Calculated properties

ωB97M-V//r2SCAN+rVV10 predicts that the reaction C8H11O3Si* + H2O → C8H12O3Si + OH* at a full inhibitor layer of trimethoxy(phenyl)silane (bound by SiPh(OMe)3 + H* → SiC8H11O2* + CH4O; 2.5 per nm²) on amorphous HfO2 film surface with an areal OH density of 6.7/nm² (1.19 nm² cell) (remark: r2SCAN+rVV10 missed its lab check on layers' densities and losses; a higher saddle may lie on the way; an unconfirmed saddle; one patch of a glass that a learned potential made) has a reaction barrier from the adsorbed state of 1.24 eV and an energy of the transition state with respect to the separated reactants of 0.42 eV. rev-vdW-DF2//r2SCAN+rVV10 gives the reaction O-H* + Co(iPr-amd)2 → O-Co(iPr-amd)* + HiPr-amd (Co(iPr-amd)2 = bis(N,N'-diisopropylacetamidinato)cobalt) on methylated a-SiO2 slab modeling SiOCH, bearing 2.8 Si-CH3 groups and 1.4 OH groups per nm² (1.45 nm² cell) (remark: r2SCAN+rVV10 missed its lab check on barriers; one patch of a glass that a learned potential made; the slab may have a lower form) a reaction barrier from the adsorbed state of 0.30 eV and an energy of the transition state with respect to the separated reactants of -0.73 eV.